Crystal & Functional & Relative energy ΔE of the NaCl-type structure (RPA) [meV/atom] \\
\hline
wurtzite indium(III) phosphide & the RPA on a second structure type (on r²SCAN's orbitals) & 244 \\